* GeSc2S2Te2, sheet: hybrid DFT (HSE06) calculated band gap 0.00 eV